DFT results

Q: What does DFT (PBEsol) give for a (112̄0)-oriented surface of ordered BiTe₀.₅Se₀.₅ (R3̄m) (4.7 Å slab)?
A: The E_vac − E_CBM is 4.24 eV.

Task: estimate the DFT (PBEsol) result for the (0001) surface of alpha-quartz SiO2 (P3221) (5.4 Å film).
Answer: E_vac − E_CBM 4.78 eV
Experimentally, SiO2 (phase not stated) has an electron affinity of 0.9 eV.